When a sheet of GeS is calculated with rVV10, the electron affinity is 3.3 eV.